DFT results

Calculations on Cu2AgIn4 [R-3m] with BEEF-vdW yield a density of states within about 0.2 eV of the Fermi level of 0.404 states/eV per atom.
Calculations on ZrNbV2N4 [P4/mmm] with SCAN yield a density of states within about 0.2 eV of the Fermi level of 0.501 states/eV per atom, a spin polarisation near the Fermi level of 44.43 % and a largest spin moment on one atom of 1.932 μB.